First-principles data

formula; functional; grain boundary segregation free energy [eV]; segregation energy at the most favourable site [eV]; change in crystal volume due to one solute atom [Å^3]
Si solute in Ru at 400 K; r²SCAN; -0.695; -1.092; -1.008
La in Ni at 900 K; r²SCAN; -2.225; -2.538; 16.344
Mg solute in Pd at 650 K; r²SCAN; -0.010; -0.103; 0.571
Au in Ag at 750 K; r²SCAN; -0.083; -0.073; 0.170
S in Ti at 600 K; r²SCAN; -0.277; -0.759; 18.035
Pt in Mo at 500 K; r²SCAN; -1.394; -1.847; -0.384
Ag solute in W at 800 K; r²SCAN; -1.329; -1.715; 0.977
I in Al at 500 K; r²SCAN; -1.792; -2.247; 18.653
Y solute in Pd at 750 K; r²SCAN; -0.447; -0.757; 8.849
Sn in Ag at 500 K; r²SCAN; -0.156; -0.277; 5.849
Ti solute in Ir at 450 K; r²SCAN; -0.215; -0.313; 0.410
Pd in Mo at 900 K; r²SCAN; -1.103; -1.634; -0.626
I solute in Au at 900 K; r²SCAN; -0.608; -0.981; 14.372
Pb in Ta at 700 K; r²SCAN; -0.480; -0.314; 5.125
Ba solute in Ag at 750 K; r²SCAN; -1.267; -1.599; 26.129
Ni solute in Co at 400 K; r²SCAN; -0.137; -0.188; -0.640